At the HSE06 level, Cs₂KZn₃As₃ in P6̄2m, hexagonal shows a computed band gap E<sub>g</sub> of 1.10 eV. At the the learned potential PET-OMATPES, at its own relaxed structure and not DFT's level, BaCo<sub>2</sub>Se<sub>2</sub> in I4/mmm, no. 139 shows a volume V after geometry optimisation with a machine-learned force field of 20.82 A^3/atom, a MLIP formation energy (MLIP-relaxed structures) of -0.837 eV atom⁻¹ and a formation energy with respect to competing phases, with relaxations and energies from the same ML interatomic potential of 260 meV per atom. At the PBE level, Cs<sub>3</sub>PO<sub>4</sub> in P2<sub>1</sub>/m, no. 11 shows a ρ of 4.47 g/cm3. According to r2SCAN+rVV10, KLi<sub>4</sub>Br<sub>5</sub> in P2<sub>1</sub>, no. 4 has a ρ of 2.91 g/cm3, a decomposition energy (negative if stable) of 46 meV per atom and an atomization energy per atom of 3.22 eV atom⁻¹.